First-principles data

compound	space group	system	theory	remark	result
boron nitride (BN)	No. 216	Beᵢ migration, path: the lowest for long-range travel, charge +2	DFT-PBEsol	not checked against measurements	migration barrier 1.84 eV; migration volume (positive if pressure raises the barrier) 0.9 Å³; slope of the migration barrier with tensile biaxial strain in the (001) plane -35 meV/%; slope of the migration barrier with tensile strain under uniaxial stress along [110] (minimum over orientations) -51 meV/%; slope of the migration barrier with tensile strain under uniaxial stress along [110] (maximum over orientations) 16 meV/%
gallium monoarsenide (GaAs)	-	Ptᵢ migration, path: the lowest for long-range travel, charge 0	DFT-r2SCAN	-	migration barrier 0.57 eV
tungsten monocarbide (WC)	No. 187	Cdᵢ migration	DFT-r2SCAN	not checked against measurements	migration barrier (within the (001) plane) 1.53 eV; upper bound on the migration barrier (in all three dimensions) 4.04 eV; solution energy at the highest saddle (against bulk Cd) 16.29 eV; energy of the true interstitial above the lowest form, where it takes a host atom's site 0.42 eV; migration barrier as a true interstitial, never resting on a host atom's site 3.82 eV
titanium monosilicide (TiSi)	No. 62	vacancy-assisted K migration, Si-site substitution plus Si vacancy, b < c < a cell convention	DFT-r2SCAN	not checked against measurements; an upper bound; activation energies built on it missed their lab check	migration barrier (along [010]) 2.38 eV; upper bound on the migration barrier (within the (100) plane) 4.39 eV; upper bound on the migration barrier (in all three dimensions) 4.59 eV; top of the highest hop in which the guest moves (above the lowest guest-vacancy pair) 2.26 eV
Ni₂Al₃	No. 164	vacancy-assisted Ga migration, substituting for Al, as a complex with a vacant Al site	DFT-r2SCAN	not checked against measurements; an upper bound; activation energies built on it missed their lab check	migration barrier (within the (001) plane) 0.82 eV; upper bound on the migration barrier (in all three dimensions) 1.14 eV; top of the highest hop in which the guest moves (above the lowest guest-vacancy pair) 0.61 eV
diffusion of the pair of substitutional S and a vacancy on Si sites along the coincidence interface of C54 TiSi2(001) with N-terminated wurtzite AlN(000-1)	-	supercell of 4:9 surface unit cells, 0.1° in-plane rotation, 2.5% and 1.9% strain applied to AlN, indexed with a < b < c	DFT-r2SCAN	this method missed its lab check; an idealized interface	migration barrier (along [110]) 2.15 eV; migration barrier (in the plane, perpendicular to [110]) 2.15 eV; migration barrier in the easiest direction minus the bulk's 1.26 eV; migration barrier in the easiest direction minus the bulk's, plus the segregation energy -0.83 eV
Si2N2O	Cmc21	V migration by the interstitial mechanism, path: the lowest for long-range travel along one line, charge +2	DFT-HSE06	not checked against measurements	migration barrier 0.63 eV
migration of interstitial H along the Σ5 (210) symmetric tilt grain boundary about [001] in CsCl-structured RuAl	-	-	DFT-r2SCAN	not checked against measurements	migration barrier (along [001]) 0.28 eV; migration barrier (along [1-20]) 0.70 eV; migration barrier in the easiest direction minus the bulk's 0.08 eV; migration barrier in the easiest direction minus the bulk's, plus the segregation energy -0.32 eV
tantalum(III) nitride (TaN)	No. 189	vacancy-assisted Ni migration, substituting for Ta, as a complex with a vacant Ta site	optB86b-vdW on r²SCAN geometries	not checked against measurements; activation energies built on it missed their lab check	migration barrier (along [001]) 3.32 eV; upper bound on the migration barrier (within the (001) plane) 3.82 eV; upper bound on the migration barrier (in all three dimensions) 3.92 eV; top of the highest hop in which the guest moves (above the lowest guest-vacancy pair) 0.85 eV
diffusion of the pair of substitutional Sb and a vacancy on Si sites in bulk C11b MoSi2	-	-	DFT-PBEsol	not checked against measurements	migration barrier 0.97 eV
rhodium monosilicide (RhSi)	No. 62	vacancy-assisted La migration, Si-site species + V_Si pair, cell setting with b < a < c	DFT-r2SCAN	not checked against measurements; activation energies built on it missed their lab check	migration barrier (along [010]) 2.11 eV; upper bound on the migration barrier (in all three dimensions) 2.76 eV; top of the highest hop in which the guest moves (above the lowest guest-vacancy pair) 2.11 eV
trinickel silicide (Ni₃Si)	No. 221	vacancy-assisted Zn migration, substituting for Ni, as a complex with a vacant Ni site	PBEsol on r²SCAN geometries	not checked against measurements; an upper bound; activation energies built on it missed their lab check	migration barrier (in all three dimensions) 1.10 eV; top of the highest hop in which the guest moves (above the lowest guest-vacancy pair) 0.65 eV